{"formula": "rhombohedral BiAlO₃", "sg": "R3m", "case": "external pressure of 2.5 GPa", "xc": "PBE", "enthalpy relative to the R3c structure [meV/atom]": 8.740}
{"formula": "rhombohedral MgPbO₃", "sg": "R-3", "case": "external pressure of 5 GPa", "xc": "r²SCAN+D3(BJ)", "remark": "doubtful: it includes the strain energy of another functional's geometry", "enthalpy relative to the R3c structure [meV/atom]": 27.91}